DFT results

K2WTcO6 (space group P4/mmm)
functional: HSE06 hybrid DFT
calculated band gap: 2.38 eV

Li8Co3RuO12 (space group P3m1)
functional: r2SCAN+U
density: 4.43 g/cm³
states at Fermi level: 0.191 per eV per atom

heazlewoodite-type Ni<sub>3</sub>Se<sub>2</sub>
functional: r2SCAN+rVV10
net moment: 0.00 μB per atom

rhombohedral CrFeO<sub>7</sub>V (space group R3)
functional: r2SCAN+U
energy of formation: -1.87 eV per atom